Q: What does PBEsol give for YVO₄ (I4₁/amd, No. 141)?
A: The electron band mass is 1.11 m0.

Task: estimate the r2SCAN result for TiVGe(001) (Pnma, No. 62) (4.0 Å film).
Answer: surface energy 2.45 J/m²

Task: estimate the r2SCAN+rVV10 result for a neutral Ir-site vacancy in Sc₂IrNi₃ (R3̄m, No. 166) (24-atom cell).
Answer: density of states N(E) averaged over approximately E_F ± 0.4 eV 0.839 states/eV per atom

Q: What does TM give for Nb substituting for Ta in Zr3TaSi2 (Fmm2) (1 in 6)?
A: The density of states N(E) averaged over approximately E_F ± 0.4 eV is 0.468 states/eV per atom.

Task: estimate the r2SCAN result for neutral interstitial O in Sc₃Ir₂Sn (P4/mmm, No. 123) (24-atom cell).
Answer: density of states N(E) averaged over approximately E_F ± 0.4 eV 0.372 states/eV per atom

Task: estimate the PBEsol result for the (11-20) surface of Ta4Mo3 (R3m) (11.3 Å film).
Answer: surface energy 2.86 J/m²

Q: What does HISS give for Ni substituting for Ge in WGe2 (I4/mmm) (10% Ni)?
A: The density of states N(E) averaged over approximately E_F ± 0.4 eV is 0.269 states/eV per atom.

Task: estimate the LDA result for a neutral I vacancy in KMnSbI6 (P312) (27-atom cell).
Answer: M_tot per cell 16 μ_B and largest local magnetic moment (spin contribution) 4.683 μ_B